Simulation summary

## an adlayer of (CH3)3CN on N-terminated ε-TaN(10-11), 1.96 nm² cell
optB88-vdW//rev-vdW-DF2 results
remark: not checked against measurements
mean formation energy per adsorbate (0.5 per nm², against CH4(g), NH3(g) and H2(g)): 0.38 eV
mean formation energy per adsorbate (1.0 per nm², against CH4(g), NH3(g) and H2(g)): 0.34 eV
mean formation energy per adsorbate (1.5 per nm², against CH4(g), NH3(g) and H2(g)): 0.34 eV
mean formation energy per adsorbate (2.0 per nm², against CH4(g), NH3(g) and H2(g)): 0.35 eV
mean formation energy per adsorbate (2.6 per nm², against CH4(g), NH3(g) and H2(g)): 0.42 eV
mean formation energy per adsorbate (3.1 per nm², against CH4(g), NH3(g) and H2(g)): 0.51 eV

## adlayer of Cp on Ni/Si-terminated NiSi(111), A = 1.54 nm²
optB88-vdW//rev-vdW-DF2 results
remark: not checked against measurements; a forced packing, past saturation
mean formation energy per adsorbate (4.5 per nm², against CH4(g) and H2(g)): 5.35 eV
mean formation energy per adsorbate (5.2 per nm², against CH4(g) and H2(g)): 5.71 eV

## Me-amd/CoSi(100) (Co/Si-terminated), 1.56 nm² cell, Me-amd: N,N'-dimethylacetamidinate
RPBE//rev-vdW-DF2 results
remark: not checked against measurements; a forced packing, past saturation
mean formation energy per adsorbate (5.1 per nm², against CH4(g), NH3(g) and H2(g)): 7.66 eV

## an adlayer of iPr-amd on Al/Ni-terminated NiAl(110), 1.64 nm² cell, iPr-amd: N,N'-diisopropylacetamidinate
RPBE//rev-vdW-DF2 results
remark: not checked against measurements
mean formation energy per adsorbate (0.6 per nm², against CH4(g), NH3(g) and H2(g)): 8.67 eV
mean formation energy per adsorbate (1.2 per nm², against CH4(g), NH3(g) and H2(g)): 8.71 eV
mean formation energy per adsorbate (1.8 per nm², against CH4(g), NH3(g) and H2(g)): 9.35 eV

## adsorbed layer of atomic oxygen on MoSi$_{2}$(110) (tetragonal phase, Mo/Si-terminated), A = 1.25 nm²
rev-vdW-DF2 results
remark: not checked against measurements; lies above a mixture of thinner and denser layers in rev-vdW-DF2
mean formation energy per adsorbate (8.0 per nm², against O2(g)): -3.23 eV

## adlayer of RuCp on Ru(10-15), A = 1.69 nm²
r²SCAN+rVV10//rev-vdW-DF2 results
remark: not checked against measurements
mean formation energy per adsorbate (4.1 per nm², against Ru(s), CH4(g) and H2(g)): 5.15 eV

## atomic H adlayer on W(110), A = 1.14 nm²
RPBE//rev-vdW-DF2 results
mean formation energy per adsorbate (16.7 per nm², against H2(g)): -0.53 eV
mean formation energy per adsorbate (22.0 per nm², against H2(g)): -0.38 eV
mean formation energy per adsorbate (23.7 per nm², against H2(g)): -0.32 eV

## N adlayer on the Si-terminated Mo$_{5}$Si$_{3}$(110) surface, A = 1.01 nm²
RPBE//rev-vdW-DF2 results
remark: not checked against measurements; lies above a mixture of thinner and denser layers in rev-vdW-DF2
mean formation energy per adsorbate (4.0 per nm², against N2(g)): -0.36 eV
mean formation energy per adsorbate (6.0 per nm², against N2(g)): -0.26 eV
mean formation energy per adsorbate (8.0 per nm², against N2(g)): -0.17 eV

## Al-terminated Al$_{3}$Ti(110) with an adlayer of CHC, A = 1.4 nm²
optB88-vdW//rev-vdW-DF2 results
remark: not checked against measurements
mean formation energy per adsorbate (0.7 per nm², against CH4(g) and H2(g)): 2.88 eV

## an adlayer of N(CH3)2 on Ru/Si-terminated CsCl-type RuSi(110), 0.97 nm² cell
r²SCAN+rVV10//rev-vdW-DF2 results
remark: not checked against measurements; the surface itself rearranges
mean formation energy per adsorbate (6.2 per nm², against CH4(g), NH3(g) and H2(g)): 2.35 eV

## overlayer of O atoms on TiSi(210) (Si termination, b < c < a), A = 0.97 nm²
rev-vdW-DF2 results
remark: not checked against measurements; the surface itself rearranges; at best metastable in rev-vdW-DF2; lies above a mixture of thinner and denser layers in rev-vdW-DF2; may be far too high, as forms that rebuild the surface were set aside
mean formation energy per adsorbate (17.4 per nm², against O2(g)): -3.72 eV

## adlayer of TiCp on Al-terminated γ-TiAl(110), A = 1.37 nm²
optB88-vdW//rev-vdW-DF2 results
remark: not checked against measurements; the program warned about an electronic state
mean formation energy per adsorbate (1.5 per nm², against Ti(s), CH4(g) and H2(g)): 3.68 eV

## atomic O adsorbed on Ni-terminated δ-Ni$_{2}$Si(100) (axes b < a < c), A = 1.05 nm²
r²SCAN+rVV10//rev-vdW-DF2 results
remark: not checked against measurements; the surface itself rearranges; at best metastable in rev-vdW-DF2; may be far too high, as forms that rebuild the surface were set aside
mean formation energy per adsorbate (11.5 per nm², against O2(g)): -2.63 eV

## Mo adlayer on the Si-terminated Mo$_{3}$Si(110) surface, A = 1.35 nm²
rev-vdW-DF2 results
remark: not checked against measurements
mean formation energy per adsorbate (0.7 per nm², against Mo(s)): 1.19 eV
mean formation energy per adsorbate (17.7 per nm², against Mo(s)): 0.39 eV

## NH adsorbed on Hf/N-terminated HfN(100), A = 1.03 nm²
RPBE//rev-vdW-DF2 results
remark: not checked against measurements; the program warned about an electronic state
mean formation energy per adsorbate (1.0 per nm², against NH3(g) and H2(g)): 0.00 eV

## overlayer of CHC on Si-terminated MnP-type RhSi(011) (axes b < a < c), A = 1.58 nm²
RPBE//rev-vdW-DF2 results
remark: not checked against measurements; the surface itself rearranges; at best metastable in rev-vdW-DF2
mean formation energy per adsorbate (12.6 per nm², against CH4(g) and H2(g)): 5.03 eV

## Mo adatoms on Mo(110), A = 1.12 nm²
optB88-vdW//rev-vdW-DF2 results
remark: not checked against measurements; lies above a mixture of thinner and denser layers in rev-vdW-DF2
mean formation energy per adsorbate (3.6 per nm², against Mo(s)): 0.64 eV
mean formation energy per adsorbate (5.3 per nm², against Mo(s)): 0.58 eV
mean formation energy per adsorbate (7.1 per nm², against Mo(s)): 0.41 eV
mean formation energy per adsorbate (8.9 per nm², against Mo(s)): 0.37 eV
mean formation energy per adsorbate (10.7 per nm², against Mo(s)): 0.24 eV
mean formation energy per adsorbate (12.5 per nm², against Mo(s)): 0.16 eV

## C$_{2}$H$_{5}$ adsorbed on Ir(111), A = 1.03 nm²
optB88-vdW//rev-vdW-DF2 results
remark: a forced packing, past saturation
mean formation energy per adsorbate (9.7 per nm², against CH4(g) and H2(g)): 1.98 eV

## CH$_{3}$C overlayer on ScSi(010) (mixed Sc/Si termination, c < a < b), A = 1.16 nm²
RPBE//rev-vdW-DF2 results
remark: not checked against measurements
mean formation energy per adsorbate (6.0 per nm², against CH4(g) and H2(g)): 2.78 eV
mean formation energy per adsorbate (6.9 per nm², against CH4(g) and H2(g)): 2.86 eV
mean formation energy per adsorbate (7.7 per nm², against CH4(g) and H2(g)): 2.99 eV
mean formation energy per adsorbate (8.6 per nm², against CH4(g) and H2(g)): 3.12 eV

## NH adsorbed on Ni(111), A = 0.85 nm²
r²SCAN+rVV10//rev-vdW-DF2 results
remark: not checked against measurements; the surface itself rearranges
mean formation energy per adsorbate (11.8 per nm², against NH3(g) and H2(g)): 0.31 eV
mean formation energy per adsorbate (13.0 per nm², against NH3(g) and H2(g)): 0.45 eV
mean formation energy per adsorbate (14.2 per nm², against NH3(g) and H2(g)): 0.61 eV

## overlayer of NH on the Mo/N-terminated (001) surface of β-Mo$_{2}$N, A = 1.08 nm²
optB88-vdW//rev-vdW-DF2 results
remark: not checked against measurements; the surface itself rearranges; at best metastable in rev-vdW-DF2
mean formation energy per adsorbate (13.0 per nm², against NH3(g) and H2(g)): 0.18 eV

## atomic B adlayer on Cu(111), A = 0.9 nm²
r²SCAN+rVV10//rev-vdW-DF2 results
remark: lies above a mixture of thinner and denser layers in rev-vdW-DF2
mean formation energy per adsorbate (4.4 per nm², against BH3(g) and H2(g)): -0.28 eV
mean formation energy per adsorbate (6.7 per nm², against BH3(g) and H2(g)): -0.57 eV
mean formation energy per adsorbate (8.9 per nm², against BH3(g) and H2(g)): -0.63 eV
mean formation energy per adsorbate (11.1 per nm², against BH3(g) and H2(g)): -0.70 eV
mean formation energy per adsorbate (13.3 per nm², against BH3(g) and H2(g)): -0.79 eV
mean formation energy per adsorbate (15.5 per nm², against BH3(g) and H2(g)): -0.77 eV

## Al-terminated RuAl(100) with an adlayer of N(CH$_{3}$)$_{2}$, A = 1.07 nm²
r²SCAN+rVV10//rev-vdW-DF2 results
remark: not checked against measurements
mean formation energy per adsorbate (0.9 per nm², against CH4(g), NH3(g) and H2(g)): 1.15 eV
mean formation energy per adsorbate (1.9 per nm², against CH4(g), NH3(g) and H2(g)): 1.12 eV
mean formation energy per adsorbate (2.8 per nm², against CH4(g), NH3(g) and H2(g)): 1.09 eV
mean formation energy per adsorbate (3.7 per nm², against CH4(g), NH3(g) and H2(g)): 1.18 eV
mean formation energy per adsorbate (4.7 per nm², against CH4(g), NH3(g) and H2(g)): 1.22 eV
mean formation energy per adsorbate (5.6 per nm², against CH4(g), NH3(g) and H2(g)): 1.51 eV

## adlayer of Cp on Si-terminated HfSi(210) (axes b < c < a), A = 1.07 nm²
r²SCAN+rVV10//rev-vdW-DF2 results
remark: not checked against measurements
mean formation energy per adsorbate (0.9 per nm², against CH4(g) and H2(g)): 5.13 eV
mean formation energy per adsorbate (1.9 per nm², against CH4(g) and H2(g)): 5.17 eV
mean formation energy per adsorbate (2.8 per nm², against CH4(g) and H2(g)): 5.28 eV
mean formation energy per adsorbate (3.7 per nm², against CH4(g) and H2(g)): 5.44 eV